Formula, Symmetry, Theory, Result
ordered Co₂Si₀.₂₅Ge₀.₇₅, P-6m2, PBE, cell parameter a 3.970 Å; lattice parameter c 9.978 Å; density 8.745 g/cm3; mean nearest-neighbour (NN) spacing 2.348 Å
Hf₂ZrTiN₄, R3m, PBEsol, cell parameter a 3.147 Å; lattice parameter c 30.74 Å; density 10.44 g/cm3; mean nearest-neighbour (NN) spacing 2.204 Å; shortest center-to-vertex distance in the Zr coordination polyhedron 2.250 Å; distance from zirconium to the furthest atom in its first coordination sphere 2.279 Å